Simulation summary

Crystal	Space group	Case	Theory	Lattice constant a [Å]	Lattice constant c [Å]	Density [g/cm³]	Mean distance to the nearest neighbour [Å]	Shortest distance from S to its first shell of neighbours [Å]	Longest distance from S to its first shell of neighbours [Å]	measured
trigonal sulphur	P3221	+1.5% (11-20) biaxial strain	HSE06+D3	8.104	4.391	1.940	2.048	2.046	2.051	unstrained S (rhombic α, Fddd): density = 2.07 g/cm³ (293 K)